DFT results

BaCuScSe3 (space group Cmcm), XPS Ba 3d5/2 signal by hybrid DFT (HSE06) -> binding energy EB (E_VBM = 0) 775.78 eV
Sb8Se9S3 (space group P-1), XPS S 2p signal, reference: 2H-TaS2, in space group 194 by DFT (r2SCAN) -> binding energy EB (E_VBM = 0) 160.81 eV, XPS binding energy shift 0.00 eV, core-level shift in the initial-state approximation 0.03 eV, final-state screening contribution to the chemical shift -0.03 eV
Sn3GeTe4 (space group R3m), XPS Ge 3d5/2 signal by hybrid DFT (HSE06) -> binding energy EB (E_VBM = 0) 29.62 eV
Ruddlesden-Popper Ba2SnO4 (space group I4/mmm), XPS O 1s signal by hybrid DFT (HSE06) -> binding energy EB (E_VBM = 0) 526.15 eV
SnNb2O6 (space group C2/c), XPS Nb 3d5/2 signal by hybrid DFT (HSE06) -> binding energy EB (E_VBM = 0) 204.58 eV
ScAl3N4 (space group Cm), XPS N 1s signal by hybrid DFT (HSE06) -> binding energy EB (E_VBM = 0) 393.41 eV
tetragonal TlInTe2 (space group I4/mcm), XPS Tl 4f7/2 signal by hybrid DFT (HSE06) -> binding energy EB (E_VBM = 0) 116.73 eV
YPS4 (space group I4_1/acd), XPS P 2p signal, reference: CoP, in space group 62 by DFT (r2SCAN) -> binding energy EB (E_VBM = 0) 130.73 eV, XPS binding energy shift 1.23 eV, core-level shift in the initial-state approximation 0.05 eV, final-state screening contribution to the chemical shift 1.17 eV
Cu2ZnSiS4 (space group Pmn21), Cu 2p3/2 core level by hybrid DFT (HSE06) -> binding energy EB (E_VBM = 0) 929.58 eV
Pb5As3O9Cl (space group P63/m), Pb 4f7/2 core level by hybrid DFT (HSE06) -> binding energy EB (E_VBM = 0) 135.17 eV
2H-BaNiO3 (space group P63/mmc), Ni 2p core level, reference: NiAl, in space group 221 by DFT (r2SCAN) -> binding energy EB (E_VBM = 0) 854.95 eV, XPS binding energy shift 2.15 eV, core-level shift in the initial-state approximation 1.19 eV, final-state screening contribution to the chemical shift 0.96 eV
Ca2RuO4 (space group Pbca), XPS Ru 3d5/2 signal by hybrid DFT (HSE06) -> binding energy EB (E_VBM = 0) 279.64 eV
pyrophyllite dehydroxylate (Al2Si4O11), XPS O 1s signal, reference: IrO2, in space group 136 by DFT (r2SCAN) -> binding energy EB (E_VBM = 0) 530.58 eV, XPS binding energy shift 0.58 eV, core-level shift in the initial-state approximation -2.74 eV, final-state screening contribution to the chemical shift 3.33 eV
1T-ZrS2 (space group P-3m1), S 2p3/2 core level by hybrid DFT (HSE06) -> binding energy EB (E_VBM = 0) 160.03 eV
Ca3IrO6 (space group R-3), XPS Ir 4f7/2 signal by hybrid DFT (HSE06) -> binding energy EB (E_VBM = 0) 62.24 eV
MgCdTe2 (space group R3m), XPS Mg 2p3/2 signal by hybrid DFT (HSE06) -> binding energy EB (E_VBM = 0) 49.64 eV